Calculated properties

Task: estimate the DFT-r2SCAN result for tetragonal beryllium zinc sulfide BeZnS₂ (P4̄m2) (-1.2% uniaxial strain along [100]).
Answer: me* 0.40 mₑ

Task: estimate the LDA (VWN) result for cubic aluminum phosphide (-1.5% biaxial strain in the (001) plane).
Answer: me* 0.32 mₑ

Task: estimate the MS2 result for tetragonal AlB₂N₃ (I4̄m2) (-0.8% biaxial strain in the (001) plane).
Answer: me* 0.43 mₑ

Task: estimate the PBE+SOC result for zinc-blende beryllium telluride.
Answer: me* 0.36 mₑ

Task: estimate the DFT-PBE result for CuAu-ordered GaAlN₂ (P4̄m2).
Answer: me* 0.27 mₑ

Q: What does DFT-PBE give for Cu2SiO3 (Cmc21)?
A: The me* is 0.74 mₑ.

Task: estimate the DFT (LDA) result for zinc-blende gallium phosphide (F4̄3m).
Answer: me* 0.31 mₑ
In experiments on it, the electron mass is 0.35 m_e (zincblende, X minimum).

Q: What does PBE+rVV10L give for rutile tin dioxide?
A: The me* is 0.18 mₑ.
In experiments on it, the electron mass is 0.3 m_e (density-of-states).

Task: estimate the MS2 result for cubic lithium antimonide (Li₃Sb) (Fm3̄m) (-1.6% biaxial strain in the (001) plane).
Answer: me* 0.36 mₑ

Q: What does DFT-PBE give for trigonal indium scandium nitride InScN₂ (P3m1)?
A: The me* is 0.21 mₑ.

Q: What does DFT-PBEsol give for rhombohedral potassium lanthanum sulfide (KLaS₂) (R3̄m)?
A: The me* is 0.66 mₑ.

Q: What does DFT (LDA) give for c-boron arsenide (+3% biaxial strain in the (001) plane)?
A: The me* is 0.30 mₑ.